DFT results

| formula | space group | functional | result |
|---|---|---|---|
| InBNAs | R3m | WC | calculated VBM–CBM gap 0.0 eV |
| L12 NbZn3 | Pm-3m | PBEsol | ΔH_f -0.2 eV per atom |